Computed values

Crystal & Symmetry & System & Theory & Remark & Ionization potential (IP) [eV] \\
\hline
Zn$_{2}$Ge$_{3}$O$_{8}$ & C2/m, monoclinic & (100) face, 9.6-Å-thick slab & LDA & - & 6.7 \\
Ga$_{2}$Al$_{2}$NP$_{3}$ & P3m1, trigonal & (11-20) face, 3.7-Å-thick slab & HSE12 & - & 6.5 \\
ScTaO$_{4}$ & P2/m, monoclinic & 2D form, 3-layer stack & HISS+SOC & - & 9.8 \\
PbS$_{2}$ & Pnnm, orthorhombic & (001) face, 10.9-Å-thick slab & PBEsol & - & 4.2 \\
Ga$_{2}$Al$_{2}$AsSb$_{3}$ & Cm, monoclinic & (010) face, 10.7-Å-thick slab & PBEsol & - & 4.8 \\
B3PAsSb & Cm & (010) surface, 6.8 Å film & LDA & - & 5.6 \\
CaZrO$_{3}$ & - & film, in (010) orientation,, film thickness ~10 Å, plane indexed on the ordered lattice & HSE06 & - & 3.9 \\
SrMn$_{2}$F$_{6}$ & C2/m, monoclinic & (010) face, 8.1-Å-thick slab & PBEsol & not the ground state & 4.3 \\